{"formula": "amorphous Al2O3", "case": "Pt on Al's site, mean over sites", "xc": "HSE06", "remark": "this method failed its lab check; a learned potential made the glass", "(-3/-2) triple acceptor level above the valence band [eV]": 4.13, "(-3/-2) triple acceptor level below the conduction band [eV]": 1.33, "(-3/-1) transition level above the valence band [eV]": 4.25, "(-3/-1) transition level below the conduction band [eV]": 1.21}
{"formula": "non-crystalline Ti–O (33.3 at.% Ti and 66.7 at.% O)", "case": "chlorine substitutional on oxygen, mean over sites", "xc": "r²SCAN", "remark": "the same calculation in HSE06 failed its lab check; a learned potential made the glass", "(0/+1) donor level above the valence band [eV]": 2.93, "(-1/0) acceptor level above the valence band [eV]": 2.84, "(-1/+1) transition level above the valence band [eV]": 2.88}
{"formula": "non-crystalline silicon-nitrogen (42.9 at.% Si and 57.1 at.% N)", "case": "cobalt interstitial defect, mean over sites", "xc": "HSE06", "remark": "this method failed its lab check in oxides; a learned potential made the glass", "(+1/+2) double donor level above the valence band [eV]": 1.10, "(+1/+2) double donor level below the conduction band [eV]": 3.11, "(0/+1) donor level above the valence band [eV]": 2.43, "(0/+1) donor level below the conduction band [eV]": 1.78}
{"formula": "non-crystalline Ta–O (28.6 at.% Ta and 71.4 at.% O)", "case": "magnesium substitutional on tantalum, mean over sites", "xc": "HSE06", "remark": "this method failed its lab check; a learned potential made the glass", "(-2/-1) double acceptor level above the valence band [eV]": 2.46, "(-2/-1) double acceptor level below the conduction band [eV]": 2.42, "(-3/-2) triple acceptor level above the valence band [eV]": 1.60, "(-3/-2) triple acceptor level below the conduction band [eV]": 3.28, "(-3/-1) transition level above the valence band [eV]": 2.03, "(-3/-1) transition level below the conduction band [eV]": 2.85}
{"formula": "amorphous InGaZnO4", "case": "interstitial H, mean over sites", "xc": "HSE06", "remark": "this method failed its lab check; a learned potential made the glass; only 1 of 12 sites gave a value", "(0/+1) donor level above the valence band [eV]": 3.79, "(0/+1) donor level below the conduction band [eV]": -1.01, "(-1/0) acceptor level above the valence band [eV]": 3.01, "(-1/0) acceptor level below the conduction band [eV]": -0.22}
{"formula": "amorphous HfAl2O5", "case": "interstitial Ca, mean over sites", "xc": "r²SCAN", "remark": "the same calculation in HSE06 failed its lab check; a learned potential made the glass", "(+1/+2) double donor level above the valence band [eV]": 3.92, "(0/+1) donor level above the valence band [eV]": 3.95, "(0/+2) transition level above the valence band [eV]": 3.94}
{"formula": "amorphous SiO2", "case": "Sb on Si's site, mean over sites", "xc": "HSE06", "remark": "this method failed its lab check; a learned potential made the glass; HSE06 spreads holes too much in silica", "(0/+1) donor level above the valence band [eV]": 2.79, "(0/+1) donor level below the conduction band [eV]": 4.70, "(-1/0) acceptor level above the valence band [eV]": 3.53, "(-1/0) acceptor level below the conduction band [eV]": 3.96, "(-1/+1) transition level above the valence band [eV]": 3.16, "(-1/+1) transition level below the conduction band [eV]": 4.33}
{"formula": "non-crystalline La–O (40 at.% La and 60 at.% O)", "case": "lithium interstitial defect, mean over sites", "xc": "r²SCAN", "remark": "the same calculation in HSE06 failed its lab check; a learned potential made the glass", "(0/+1) donor level above the valence band [eV]": 3.43}